Simulation summary

r2SCAN+rVV10 gives Sn-doped monoclinic ZrO2 (P21/c) with 6.25% of cation sites substituted (ε_xx = ε_yy = 0% referred to the polar phase's (001) plane, this phase's own lowest-energy orientation, one SQS realization, Zr30Sn2O64) a mean Born charge of tin of 4.61 e, a mean Born charge of zirconium of 5.29 e and a mean Born charge of oxygen of -2.62 e.